glassy SiAlCaON (26.8 at.% Si, 6.6 at.% Al, 5.4 at.% Ca, 45.9 at.% O and 15.3 at.% N) by r2SCAN meta-GGA (remark: a learned potential made the glass) -> static dielectric constant 6.82
amorphous As27Si8Se65 by r2SCAN meta-GGA (remark: a learned potential made the glass) -> static dielectric constant 8.89
glassy zinc hafnium tin indium oxide (Hf/(Zn+Hf+Sn+In) = 0.24, Sn/(Zn+Hf+Sn+In) = 0.23, In/(Zn+Hf+Sn+In) = 0.06) by r2SCAN meta-GGA (remark: a learned potential made the glass) -> static dielectric constant 16.1
glassy silicon aluminum phosphorus oxide (Si0.79Al0.13P0.08O1.975) by r2SCAN meta-GGA (remark: a learned potential made the glass) -> static dielectric constant 4.19